First-principles data

InSe, sheet by DFT-PBE => electron affinity 3.7 eV